[r2SCAN meta-GGA] RuCoMn6 (Cmmm): shear modulus = 76 GPa, Young's modulus = 187 GPa
[r2SCAN meta-GGA] Gd8GaAl7O24 (P-1): shear modulus = 117 GPa, Young's modulus = 295 GPa
[r²SCAN+U] CrCu15Lu16O48 (P1): shear modulus = 71 GPa, Young's modulus = 185 GPa
[r²SCAN+D4] Li2Te2O5 (P21/c): shear modulus = 25 GPa, Young's modulus = 59 GPa
[r²SCAN+U] V3KO7 (Pmmn): shear modulus = 25 GPa, Young's modulus = 59 GPa
[r²SCAN+U] W2Y2O7 (C2/m): shear modulus = 96 GPa, Young's modulus = 246 GPa
[r2SCAN meta-GGA] GaHgSbTe (R3m): shear modulus = 22 GPa, Young's modulus = 58 GPa
[r2SCAN meta-GGA] VMg4O5 (R-3m): shear modulus = 129 GPa, Young's modulus = 310 GPa
[r²SCAN+U+rVV10] MnNi7O16 (P-3m1): shear modulus = 53 GPa, Young's modulus = 131 GPa
[r²SCAN+rVV10] W3TeO12 (P1): shear modulus = 80 GPa, Young's modulus = 173 GPa
[r2SCAN meta-GGA] CsCl-type IrGa (Pm-3m): shear modulus = 69 GPa, Young's modulus = 190 GPa
[r2SCAN meta-GGA] Rh5LaSi2 (Immm): shear modulus = 67 GPa, Young's modulus = 178 GPa
[r²SCAN+rVV10] AuCu2Y4Sb8 (I-42m): shear modulus = 30 GPa, Young's modulus = 79 GPa
[r²SCAN+rVV10] VZnB4C16N16 (P-3m1): shear modulus = 9 GPa, Young's modulus = 23 GPa
[r2SCAN meta-GGA] Mn2Ca2C2N (C2/m): shear modulus = 47 GPa, Young's modulus = 122 GPa
[r²SCAN+rVV10] AlNb4C2 (Cmcm): shear modulus = 116 GPa, Young's modulus = 296 GPa